DFT results

compound	symmetry	theory	density of states within about 0.2 eV of the Fermi level [states/eV per atom]
Mo2ReS4Se2	#8	optB88-vdW	0.613